| Crystal | Symmetry | Functional | Formation energy referenced to the P63/mmc phases of InGaO3 and ScGaO3 [meV atom⁻¹] |
|---|---|---|---|
| ScInGa2O6 | Imm2 | r²SCAN | 15.32 |